Calculated properties

Task: estimate the RPBE result for a near-interface Si dangling bond with three C back-bonds at SiO<sub>2</sub> on both polar faces of 4H-SiC, in model 3 (0.6 Å into the 4H-SiC from interface 1, the Si face, (0001), of 4H-SiC against SiO2, total charge 0, reaction: Si• + H2O → Si-OH + H) (remark: one path at one site in one model; the released atom ends up bonded, not free; not checked against measurements).
Answer: ΔE<sub>rxn</sub> -1.93 eV